At the rev-vdW-DF2 level, NH2NH adsorbed on the Ru(0001) surface with 1.9 preadsorbed EtCp ligands per nm² (1.59 nm² cell) (remark: this method missed its lab check on clean surfaces; the clean surface's cell may differ in width) shows an adsorption energy difference from the bare surface (positive if weaker) of 0.41 eV.

According to optB88-vdW//rev-vdW-DF2, Mo(CH2CHCH2)Cp(CO)2 adsorbed on Mo(110) precovered with 2.9 CH2CHCH2 per nm² (1.75 nm² cell) (remark: the same calculation in rev-vdW-DF2 missed its lab check on clean surfaces; the layer rearranges into a higher form than its reference, and a lower one may exist; an adsorbed state may be short-lived; it may split as it lands; the search may have missed a lower arrangement of the layer) has an adsorption energy difference from the bare surface (positive if weaker) of 2.39 eV.